a wurtzite-phase Al0.67Sc0.33N(0001) layer between two aluminum (111) contacts held at the same potential (8 cation planes thick, ordered alloy with zigzag chains of the rarer cation, fcc Al strained to fit the film, abrupt single-domain model, with 1/3 N added for each outermost cation at its top interface, polarized toward the top interface) was studied in PBEsol with a finer k-mesh on r²SCAN+rVV10 geometries (remark: the same calculation in HSE06 missed its lab check; an electrode reconstructed), where its conduction-band offset from the electrode Fermi level (P away from the interface) equals 0.62 eV, its Schottky barrier for electrons ΦBn (P toward the contact) equals 0.62 eV, its p-type Schottky barrier with polarisation pointing away from the interface equals 2.20 eV and its Φp (P pointing toward the interface) equals 2.20 eV. tetragonal-phase (P4mm) KNbO3(001) with NiO2-terminated LaNiO3(001) top and bottom contacts shorted together (tFE = 17 cation layers, KO-terminated, cubic perovskite LaNiO3 strained to the FE lattice, sharp interfaces, single domain) was studied in RPBE on r²SCAN+rVV10 geometries (remark: the same calculation in HSE06 missed its lab check; sensitive to spin; carriers spilled into the film in r2SCAN+rVV10, so barriers and fields reflect a pinned band edge, not the interface), where its conduction-band offset from the electrode Fermi level (P away from the interface) equals 1.81 eV, its Schottky barrier for electrons ΦBn (P toward the contact) equals 1.16 eV, its p-type Schottky barrier with polarisation pointing away from the interface equals -0.17 eV and its Φp (P pointing toward the interface) equals 0.47 eV. Within RPBE on r²SCAN+rVV10 geometries, a wurtzite AlN(0001) film sandwiched between Ti-terminated TiN(111) electrodes under short-circuit conditions (MFM stack with abrupt interfaces, single-domain FE of 12 cation layers, rock-salt-phase TiN strained to the FE lattice) (remark: the same calculation in HSE06 missed its lab check; sensitive to spin) is found to have a conduction-band offset from the electrode Fermi level (P away from the interface) of 1.85 eV, a Schottky barrier for electrons ΦBn (P toward the contact) of 2.17 eV, a p-type Schottky barrier with polarisation pointing away from the interface of 2.50 eV and a Φp (P pointing toward the interface) of 2.17 eV. Within r²SCAN+rVV10, an orthorhombic (Pca2_1) HfO2(001) ferroelectric capacitor with W(110) electrodes at zero bias (t = 6 cation planes, W (bcc) strained to film, abrupt, single-domain, P relative to Fm-3m fluorite) (remark: the same calculation in HSE06 missed its lab check; the film is so thin that its interfaces distort its middle) is found to have a conduction-band offset from the electrode Fermi level (P away from the interface) of 1.91 eV, a Schottky barrier for electrons ΦBn (P toward the contact) of 2.17 eV, a p-type Schottky barrier with polarisation pointing away from the interface of 3.11 eV and a Φp (P pointing toward the interface) of 2.85 eV. Within PBEsol on r²SCAN+rVV10 geometries, tetragonal-phase (P4mm) PbTiO3(001) with VO2-terminated SrVO3(001) top and bottom contacts shorted together (tFE = 17 cation layers, PbO-terminated, cubic perovskite SrVO3 strained to the FE lattice, sharp interfaces, single domain) (remark: the same calculation in HSE06 missed its lab check; carriers spilled into the film in r2SCAN+rVV10, so barriers and fields reflect a pinned band edge, not the interface) is found to have a conduction-band offset from the electrode Fermi level (P away from the interface) of 0.56 eV, a Schottky barrier for electrons ΦBn (P toward the contact) of -0.41 eV, a p-type Schottky barrier with polarisation pointing away from the interface of 1.08 eV and a Φp (P pointing toward the interface) of 2.05 eV. Within r²SCAN+rVV10, a shorted capacitor of polar (Pca21) Hf0.5Zr0.5O2 (001) between Pt(110) electrodes (8 cation planes thick, ordered alloy, fcc Pt strained to fit the film, abrupt single-domain model, polarization counted from cubic fluorite) (remark: the same calculation in HSE06 missed its lab check; the electrode is strained by up to 5.7%; an electrode reconstructed) is found to have a conduction-band offset from the electrode Fermi level (P away from the interface) of 2.61 eV, a Schottky barrier for electrons ΦBn (P toward the contact) of 3.09 eV, a p-type Schottky barrier with polarisation pointing away from the interface of 2.00 eV and a Φp (P pointing toward the interface) of 1.53 eV. a shorted capacitor of tetragonal (P4mm) KNbO3 (001) between MoO2-ended SrMoO3(001) electrodes (17 cation planes thick, ending in KO, cubic perovskite SrMoO3 strained to fit the film, abrupt single-domain model) was studied in TASK on r²SCAN+rVV10 geometries (remark: the same calculation in HSE06 missed its lab check; sensitive to the k-mesh; carriers spilled into the film in r2SCAN+rVV10, so barriers and fields reflect a pinned band edge, not the interface), where its conduction-band offset from the electrode Fermi level (P away from the interface) equals 0.11 eV, its Schottky barrier for electrons ΦBn (P toward the contact) equals -0.45 eV, its p-type Schottky barrier with polarisation pointing away from the interface equals 2.33 eV and its Φp (P pointing toward the interface) equals 2.89 eV. Within HSE06 band edges on the r²SCAN+rVV10 line-up, a wurtzite-phase AlN(0001) layer between two platinum (111) contacts held at the same potential (single-domain film of 12 cation layers, abrupt interfaces, fcc-Pt coherently strained to the film) (remark: this method missed its lab check; an electrode reconstructed) is found to have a conduction-band offset from the electrode Fermi level (P away from the interface) of 3.57 eV, a Schottky barrier for electrons ΦBn (P toward the contact) of 3.51 eV, a p-type Schottky barrier with polarisation pointing away from the interface of 2.09 eV and a Φp (P pointing toward the interface) of 2.16 eV. Within RPBE on r²SCAN+rVV10 geometries, a wurtzite Al0.67Sc0.33N(0001) film sandwiched between V-terminated VN(111) electrodes under short-circuit conditions (8-cation-plane alloy slab with ordered zigzag chains of the minor cation, VN in the NaCl structure epitaxially strained to the slab, atomically abrupt contacts, no domain walls) (remark: the same calculation in HSE06 missed its lab check; an electrode reconstructed) is found to have a conduction-band offset from the electrode Fermi level (P away from the interface) of 0.67 eV, a Schottky barrier for electrons ΦBn (P toward the contact) of 1.40 eV, a p-type Schottky barrier with polarisation pointing away from the interface of 2.31 eV and a Φp (P pointing toward the interface) of 1.58 eV. a shorted capacitor of polar (Pca21) Hf0.5Zr0.5O2 (001) between W(110) electrodes (8 cation planes thick, ordered alloy, bcc W strained to fit the film, abrupt single-domain model, polarization counted from cubic fluorite, with 1/6 O removed for each outermost cation at its top interface, polarized toward the top interface) was studied in PBEsol on r²SCAN+rVV10 geometries (remark: the same calculation in HSE06 missed its lab check), where its conduction-band offset from the electrode Fermi level (P away from the interface) equals 1.36 eV, its Schottky barrier for electrons ΦBn (P toward the contact) equals 1.48 eV, its p-type Schottky barrier with polarisation pointing away from the interface equals 2.69 eV and its Φp (P pointing toward the interface) equals 2.57 eV. polar o-Hf0.5Zr0.5O2(001) (space group Pca2_1) between NbN(001) electrodes in short circuit (tFE = 8 cation layers, ordered cations, B1-NbN strained to the FE lattice, abrupt monodomain model, P vs. cubic fluorite) was studied in PBEsol on r²SCAN+rVV10 geometries (remark: the same calculation in HSE06 missed its lab check; the electrode is strained by up to 6.6%; the film became distorted at an interface), where its conduction-band offset from the electrode Fermi level (P away from the interface) equals 1.83 eV, its Schottky barrier for electrons ΦBn (P toward the contact) equals 1.10 eV, its p-type Schottky barrier with polarisation pointing away from the interface equals 2.20 eV and its Φp (P pointing toward the interface) equals 2.93 eV. tetragonal-phase (P4mm) BaTiO3(001) with IrO2-terminated SrIrO3(001) top and bottom contacts shorted together (tFE = 17 cation layers, BaO-terminated, cubic perovskite SrIrO3 strained to the FE lattice, sharp interfaces, single domain) was studied in TASK on r²SCAN+rVV10 geometries (remark: the same calculation in HSE06 missed its lab check; a band edge is near the Fermi level in r2SCAN+rVV10, so carriers may spill into the film), where its conduction-band offset from the electrode Fermi level (P away from the interface) equals 1.22 eV, its Schottky barrier for electrons ΦBn (P toward the contact) equals 0.32 eV, its p-type Schottky barrier with polarisation pointing away from the interface equals 1.38 eV and its Φp (P pointing toward the interface) equals 2.28 eV. a wurtzite-phase Al0.67Sc0.33N(0001) layer between two tungsten (110) contacts held at the same potential (monodomain layer 6 cation planes thick, lower-fraction cation ordered into zigzag chains, abrupt junctions, bcc W strained to be commensurate with the layer) was studied in HSE06 band edges on the r²SCAN+rVV10 line-up (remark: this method missed its lab check; the film is so thin that its interfaces distort its middle), where its conduction-band offset from the electrode Fermi level (P away from the interface) equals 1.23 eV, its Schottky barrier for electrons ΦBn (P toward the contact) equals 1.84 eV, its p-type Schottky barrier with polarisation pointing away from the interface equals 3.00 eV and its Φp (P pointing toward the interface) equals 2.38 eV. a wurtzite-phase Al0.67Sc0.33N(0001) layer between two platinum (001) contacts held at the same potential (8-cation-layer monodomain film, zigzag-chain ordering of the minority cation, abrupt interfaces, face-centered cubic platinum strained to match) was studied in PBEsol with a finer k-mesh on r²SCAN+rVV10 geometries (remark: the same calculation in HSE06 missed its lab check; the electrode is strained by up to 5.8%), where its conduction-band offset from the electrode Fermi level (P away from the interface) equals 1.48 eV, its Schottky barrier for electrons ΦBn (P toward the contact) equals 1.69 eV, its p-type Schottky barrier with polarisation pointing away from the interface equals 1.22 eV and its Φp (P pointing toward the interface) equals 1.02 eV. Within r²SCAN+rVV10, a shorted capacitor of wurtzite Al0.67Sc0.33N (0001) between Ti-ended TiC(111) electrodes (8 cation planes thick, ordered alloy with zigzag chains of the rarer cation, rock-salt TiC strained to fit the film, abrupt single-domain model) (remark: the same calculation in HSE06 missed its lab check; the electrode is strained by up to 7.1%; a band edge is near the Fermi level in r2SCAN+rVV10, so carriers may spill into the film) is found to have a conduction-band offset from the electrode Fermi level (P away from the interface) of 0.66 eV, a Schottky barrier for electrons ΦBn (P toward the contact) of 0.20 eV, a p-type Schottky barrier with polarisation pointing away from the interface of 2.55 eV and a Φp (P pointing toward the interface) of 3.01 eV. Within LDA on r²SCAN+rVV10 geometries, an orthorhombic (Pca2_1) Hf0.5Zr0.5O2(111) ferroelectric capacitor with Ru(0001) electrodes at zero bias (6 cation planes thick, ordered alloy, hcp Ru strained to fit the film, abrupt single-domain model, polarization counted from cubic fluorite, with La in place of all the outermost cations and 1/2 O removed for each outermost cation at its top interface, polarized toward the top interface) (remark: the same calculation in HSE06 missed its lab check) is found to have a conduction-band offset from the electrode Fermi level (P away from the interface) of 1.44 eV, a Schottky barrier for electrons ΦBn (P toward the contact) of 1.86 eV, a p-type Schottky barrier with polarisation pointing away from the interface of 2.45 eV and a Φp (P pointing toward the interface) of 2.04 eV. a T-phase (P4mm) BaTiO3 (001) layer between two grounded Rh (001) contacts (tFE = 16 cation layers, TiO2 bottom termination, BaO top termination, fcc Rh strained to the FE lattice, sharp interfaces, single domain, P↑ (spontaneously flipped from P↓)) was studied in LDA on r²SCAN+rVV10 geometries (remark: the same calculation in HSE06 missed its lab check), where its conduction-band offset from the electrode Fermi level (P away from the interface) equals 0.32 eV, its Schottky barrier for electrons ΦBn (P toward the contact) equals 0.55 eV, its p-type Schottky barrier with polarisation pointing away from the interface equals 1.46 eV and its Φp (P pointing toward the interface) equals 1.23 eV. Within PBEsol with a finer k-mesh on r²SCAN+rVV10 geometries, a short-circuited WN(0001)/Al0.67Sc0.33N(0001)/WN(0001) capacitor with a wurtzite film and W-terminated electrodes (8-cation-layer monodomain film, minority cations ordered in zigzag chains, sharp interfaces, NiAs-structure WN electrodes strained to the film lattice) (remark: the same calculation in HSE06 missed its lab check) is found to have a conduction-band offset from the electrode Fermi level (P away from the interface) of 0.42 eV, a Schottky barrier for electrons ΦBn (P toward the contact) of 1.24 eV, a p-type Schottky barrier with polarisation pointing away from the interface of 2.45 eV and a Φp (P pointing toward the interface) of 1.62 eV. Within spin-polarized r²SCAN+rVV10 on geometries relaxed without spin, a shorted capacitor of polar (Pca21) Hf0.5Zr0.5O2 (001) between Ti-ended TiN(111) electrodes (8 cation planes thick, ordered alloy, rock-salt TiN strained to fit the film, abrupt single-domain model, polarization counted from cubic fluorite, with 1/2 F added for each outermost cation at its top interface, polarized away from the top interface) (remark: the same calculation in HSE06 missed its lab check) is found to have a conduction-band offset from the electrode Fermi level (P away from the interface) of 0.56 eV, a Schottky barrier for electrons ΦBn (P toward the contact) of 0.53 eV, a p-type Schottky barrier with polarisation pointing away from the interface of 4.03 eV and a Φp (P pointing toward the interface) of 4.06 eV. a shorted capacitor of wurtzite AlN (0001) between N-ended MoN(0001) electrodes (8 cation planes thick, NiAs-type MoN strained to fit the film, abrupt single-domain model) was studied in r²SCAN+rVV10 (remark: the same calculation in HSE06 missed its lab check; an electrode reconstructed), where its conduction-band offset from the electrode Fermi level (P away from the interface) equals 3.17 eV, its Schottky barrier for electrons ΦBn (P toward the contact) equals 3.94 eV, its p-type Schottky barrier with polarisation pointing away from the interface equals 1.77 eV and its Φp (P pointing toward the interface) equals 1.01 eV. Within HSE06 band edges on the r²SCAN+rVV10 line-up, a shorted capacitor of tetragonal (P4mm) BaTiO3 (001) between Ir-ended IrAl(001) electrodes (16 cation planes thick, ending in TiO2 below and BaO above, CsCl-type IrAl strained to fit the film, abrupt single-domain model, polarized toward the top interface) (remark: this method missed its lab check; the electrode is strained by up to 6.2%) is found to have a conduction-band offset from the electrode Fermi level (P away from the interface) of 0.77 eV, a Schottky barrier for electrons ΦBn (P toward the contact) of 1.14 eV, a p-type Schottky barrier with polarisation pointing away from the interface of 2.56 eV and a Φp (P pointing toward the interface) of 2.20 eV. Within TASK on r²SCAN+rVV10 geometries, a shorted capacitor of tetragonal (P42/nmc) ZrO2 (100) between Mo(110) electrodes (8 cation planes thick, clamped to the polar phase's lattice, pseudocubic indices, fourfold axis in the plane along the polar phase's long axis, bcc Mo strained to fit the film, abrupt single-domain model) (remark: the same calculation in HSE06 missed its lab check) is found to have an interfacial EC − EF (top and bottom average) of 1.09 eV and a mean VBO of the two electrode interfaces (EF − EV) of 4.24 eV. Within r²SCAN+rVV10, t-PbTiO3(001) (space group P4mm) between VN(001) electrodes in short circuit (17 cation planes thick, ending in TiO2, rock-salt VN strained to fit the film, abrupt single-domain model) (remark: the same calculation in HSE06 missed its lab check; the electrode is strained by up to 5.3%; sensitive to the k-mesh; carriers spilled into the film in r2SCAN+rVV10, so barriers and fields reflect a pinned band edge, not the interface) is found to have a conduction-band offset from the electrode Fermi level (P away from the interface) of 0.24 eV, a Schottky barrier for electrons ΦBn (P toward the contact) of -0.35 eV, a p-type Schottky barrier with polarisation pointing away from the interface of 1.75 eV and a Φp (P pointing toward the interface) of 2.33 eV. a shorted capacitor of tetragonal (P4mm) BaTiO3 (001) between Au(001) electrodes (17 cation planes thick, ending in TiO2, fcc Au strained to fit the film, abrupt single-domain model) was studied in RPBE on r²SCAN+rVV10 geometries (remark: the same calculation in HSE06 missed its lab check; sensitive to the k-mesh; carriers spilled into the film in r2SCAN+rVV10, so barriers and fields reflect a pinned band edge, not the interface), where its conduction-band offset from the electrode Fermi level (P away from the interface) equals -0.10 eV, its Schottky barrier for electrons ΦBn (P toward the contact) equals -0.26 eV, its p-type Schottky barrier with polarisation pointing away from the interface equals 1.98 eV and its Φp (P pointing toward the interface) equals 2.14 eV.